First-principles data

AlF3 (space group Cmcm), neutral Al vacancy (site 2 of 2), 24-atom cell, F-rich
functional: DFT-PBE
remark: doubtful: it includes the strain energy of another functional's geometry
defect formation energy: 3.3 eV

GeSi2N4 (space group P21/m), neutral V(Si) defect (site 1 of 2), 28-atom cell, μi = μi(pure element)
functional: PET-OMat-S (machine-learned potential)
defect formation energy: 11.2 eV